Crystal	Symmetry	System	Method	Remark	Result
Cu₂HgSe₂SiTe₂	C2	-	DFT-PBEsol	doubtful: differences from other cells or methods may come from unequal k-meshes, smearings or other settings; without LO-TO splitting	ω_max(Γ) 378 1/cm
Ca₄Mg₄SSeTe₆	Pm	-	hybrid DFT (HSE06)	-	computed energy gap 2.67 eV
AuBa	P6₃/mmc	-	HSE03	-	frequency of the lowest Γ-point optical mode (negative values denote imaginary frequencies) 44.71 1/cm
BrCs₃F₂	P-3m1	-4.5% biaxial strain in the (10-10) plane	DFT (r2SCAN)	-	mean atomic volume 31.6 Å³ per atom
O₄SnTi	I-4m2	-	DFT (r2SCAN)	without LO-TO splitting	ω_max(Γ) 783 1/cm
Au2ZnGeSe4	I-42m	-	DFT (r2SCAN)	-	computed energy gap 0.00 eV
Ge3CO8	C2	-	hybrid DFT (HSE06)	-	computed minimum direct band gap 5.901 eV
Heusler AlNbRu₂	-	+1% biaxial strain in the (001) plane	hybrid DFT (HSE06)	doubtful	computed energy gap 0.26 eV
PdPtW	Cmcm	+1.2% biaxial strain in the (100) plane	HSEsol	-	mean density of states in a window of roughly ±0.2 eV centred on EF 0.472 states/eV per atom; E(ε) − E(0) 8.187 meV atom⁻¹; avg. in-plane stress (+ = tension) 7.404 GPa
SnS₂ (tin disulfide)	Fd-3m	-1.2% uniaxial strain along [001]	CHGNet 0.3.0 (machine-learned potential)	-	mean atomic volume 24.8 Å³ per atom
Ca₅SSe₄	Immm	-	PET-OMat-S (machine-learned potential)	-	arithmetic mean of the Voigt and Reuss shear moduli 33.13 GPa; Hill Young's modulus EH 80.38 GPa; Poisson's ratio (Hill) 0.213; isotropic aggregate VP 5.083 km s⁻¹; polycrystalline shear wave velocity 3.069 km s⁻¹; ΘD (elastic) 341.5 K
CaF2-type cobalt disilicide	-	+2.25% shear strain between [110] and [001]	HLE17	-	mean density of states in a window of roughly ±0.2 eV centred on EF 0.342 states/eV per atom; average Fermi velocity 7.636 10⁵ m/s